orthorhombic MoMn3AlAs4 (Ama2) by r2SCAN+rVV10 => largest site-resolved magnetic moment 3.75 μB, magnetization 0.70 T, absolute spin polarisation at the Fermi level 12 %, energy advantage of parallel spin alignment over the best alternative arrangement 24 meV per magnetic atom
hexagonal WN2 (P-6m2) by DFT-PBEsol => total magnetic moment per atom 0.0 μB/atom
triclinic LiLu(NO3)3Cl (P1) by GW (G0W0 from r2SCAN) => calculated energy gap 8.3 eV
LiBeTiF7 (R3) by DFT-r2SCAN => E_form -3.5 eV/atom
triclinic Ag2TaXeF11 (P1) by r2SCAN+rVV10 => volume 15 Å3/atom
triclinic Pd3AgGe (P-1) by DFT-r2SCAN => total magnetic moment per atom 0.0 μB/atom
monoclinic PdSnGe (C2/m) by DFT-r2SCAN => D_calc 7.92 g cm⁻³, decomposition energy ΔE_d (compound minus competing phases) 27 meV atom⁻¹, atomization energy per atom 4.06 eV/atom, density of states at the Fermi level 0.23 per eV per atom
Li3MgBiTe (R3m) by DFT-HSE06 => calculated energy gap 1.7 eV
monoclinic Sc2SnO5 (P21/c), non-spin-polarized by r2SCAN+rVV10 => volume 12 Å3/atom
orthorhombic FePd2 (Cmmm) by PBEsol+DMFT at 600 K with a fixed double counting => magnetic-ion share of the DMFT DOS at the gap edge where that share is smaller (0 if gapless or if a wide band sets the gap) 0.00 %, average long-lived magnetic moment of the Fe atoms from DMFT 2.94 μB
tetragonal NiPdCu2 (P4/mmm), double counting: fixed, bands: r2scan, kelvin: 600 by r2SCAN+DMFT at 600 K with a fixed double counting => magnetic-ion share of the DMFT DOS at the gap edge where that share is smaller (0 if gapless or if a wide band sets the gap) 0.00 %
Ni2ScNbO6 (P21/c) by r2SCAN+U => D_calc 5.27 g cm⁻³, decomposition energy ΔE_d (compound minus competing phases) 41 meV atom⁻¹
triclinic Cd2AsSe4F (P1) by r2SCAN+rVV10 => calculated energy gap 0.8 eV
orthorhombic Sc4B (Cmcm) by DFT-r2SCAN => E_form -0.1 eV/atom
orthorhombic LaTiO3 (Pnma) by r2SCAN+U => maximum altermagnetic spin splitting 0.03 eV, avg. altermagnetic splitting ΔE_avg 0.009 eV, energy by which the lowest altermagnetic ordering is favored over its best non-AM competitor 2.2 meV per magnetic atom
rhombohedral Cu3VS3 (R-3) by r2SCAN+rVV10 => total magnetic moment per atom 0.3 μB/atom